{"formula": "gaseous TaBr2", "case": "name: tantalum dibromide", "xc": "B2GP-PLYP-D3(BJ)//ωB97X-D3(BJ)", "remark": "the doublet is spin-contaminated, so the true gap may differ much; a ground state's spin is unsure", "E_elec(S = 1/2) − E_elec(S = 3/2) [eV]": 0.15}
{"formula": "first intermediate (INT1) of the Si(GeH3)2(OH)-GeH3 + OH⁻ reaction in water (Si–Ge bond cleavage, cluster model of SiGe)", "case": "3 further explicit waters, etchant at 1 mol/L, associative path; at this point: adduct", "xc": "ωB97M-V/SMD//B3LYP-D4", "Si-Ge WBO (bond to leaving group)": 0.67, "IAO charge on the central Si atom [e]": 0.92, "leaving-germanium IAO charge [e]": -0.04}
{"formula": "gas-phase dissociative electron attachment e⁻ + Hf(MeCp)2(OMe) → Hf(MeCp)2⁻ + OCH3", "xc": "B2GP-PLYP-D3(BJ)//ωB97X-D3(BJ)", "remark": "not checked against measurements", "0 K thermochemical threshold energy [eV]": 5.00}
{"formula": "β-Si3N4(0001) with 6.0 NH2/nm² and 6.0 NH/nm²", "case": "band of the Si-N stretch of NH2 bonded to Si (mixed with the motion of the slab's own bonds; rock of NH2 bonded to Si; one mode per cell) at the reacting site after the step N-MoF5* + N2H4 → N-MoF4(NHNH2)* + HF (earlier: MoF6 binds at N-H and loses F as HF; one surface proton had also moved), 1.5 nm² cell", "xc": "rev-vdW-DF2", "remark": "not checked against measurements; the product may have lower forms", "infrared intensity I⊥ (per cell, field perpendicular to the surface plane) [km/mol]": 3.6}